Computed values

| Crystal | Space group | Method | Remark | κL along a at 300 K (BTE, r2SCAN+U) [W/(m·K)] | b-axis lattice thermal conductivity κl at T = 300 K from Boltzmann transport theory at the r²SCAN+U level [W/(m·K)] | c-axis lattice thermal conductivity at 300 K from the Boltzmann transport equation with r2SCAN+U [W/(m·K)] | Phonon thermal conductivity κph in the direction where it is highest, from the Boltzmann equation with r2SCAN+U at 300 K [W/(m·K)] | Average lattice thermal conductivity of the isotopically pure crystal at 300 K (BTE, r2SCAN+U) [W/(m·K)] |
|---|---|---|---|---|---|---|---|---|
| Cu8ZnCoTa6O24 | R-3, no. 148 | r2SCAN+U | without scattering by spins | 2.11 | 2.11 | 2.30 | 2.30 | 2.18 |
| SmMoO3 | Cmcm | r2SCAN+U | without scattering by spins | 14.70 | 10.57 | 11.92 | 14.70 | 12.89 |